{"formula": "ScGa₂AlO₆", "sg": "R3, rhombohedral", "case": "+1.2% uniaxial strain along [0001]", "xc": "PBE", "m_h* (harmonic average over directions) [m₀]": 2.188}
{"formula": "Sc₂Ge₂Se₅", "sg": "P3̄m1, trigonal", "xc": "rVV10", "m_h* (harmonic average over directions) [m₀]": 0.629, "arithmetic mean of the Voigt and Reuss shear moduli [GPa]": 22.67, "isotropic Young's modulus in the Voigt–Reuss–Hill (VRH) scheme [GPa]": 57.72, "C11 [GPa]": 94.02, "C12 [GPa]": 27.24}